amorphous SiO$_{2}$ bearing 4.1 OH groups per square nanometer, C atom (in a molecule with no bond to the surface; bonded to H, 2 C and Co; one of 5 alike) of intact adsorbed CoCp(CO)2, coverage 0.69 × 10¹⁴ cm⁻² | PBEsol ΔSCF on r²SCAN+rVV10 geometries (remark: not checked against measurements; one small patch, and a learned potential made the glass; the surface is metastable, as it has a lower form) | core-level C 1s binding-energy shift (relative to C bonded to H, 2 C and Co in gaseous CoCp(CO)2): -0.65 eV